According to DFT (r2SCAN), V4Ni (space group C2/m) (-1.5% biaxial strain in the (001) plane) has a lowest optical-branch frequency at the BZ center (negative for an imaginary mode) of 138.4 cm^-1.

At the r²SCAN+D4 level, LiMg2GaS4 (space group I-42m) shows a lowest optical-branch frequency at the BZ center (negative for an imaginary mode) of 124.8 cm^-1, an ε∞ (isotropic average) of 4.099, an orientationally averaged refractive index in the long-wavelength limit of 2.025 and a double refraction (ne − no) of 0.028.

At the DFT (PBEsol) level, MgCdO₂ (space group R3m, no. 160) (at 2 GPa) shows a lowest optical-branch frequency at the BZ center (negative for an imaginary mode) of 79.21 cm^-1.

According to PET-OMat-S (machine-learned potential), CaCu₂ (space group Imma, no. 74) has a lowest optical-branch frequency at the BZ center (negative for an imaginary mode) of 97.23 cm^-1.

According to DFT (PBEsol), Zr₃C₂N (space group P3̄m1, no. 164) has a lowest optical-branch frequency at the BZ center (negative for an imaginary mode) of 143.7 cm^-1.

According to DFT (r2SCAN), Na₂BeGeSe₃S (space group P1, no. 1) (+1.5% biaxial strain in the (001) plane, other dimensions held) has a lowest optical-branch frequency at the BZ center (negative for an imaginary mode) of 68.57 cm^-1, an ε∞ (isotropic average) of 5.014 and an orientationally averaged refractive index in the long-wavelength limit of 2.239.

At the PET-OMAD-S+D3(BJ) (machine-learned potential) level, Ca2CdSbBi (space group Cmc21) shows a lowest optical-branch frequency at the BZ center (negative for an imaginary mode) of 41.20 cm^-1, an orientation-averaged phonon thermal conductivity at 300 K of 1.082 W/(m·K) and a directionally averaged lattice thermal conductivity at 300 K without isotope scattering of 1.088 W/(m·K).

At the rVV10 level, Ge₂As₂Te₅ (space group P3̄m1, no. 164) (-2.25% uniaxial strain along [11-20], other dimensions held) shows a lowest optical-branch frequency at the BZ center (negative for an imaginary mode) of -76.02 cm^-1.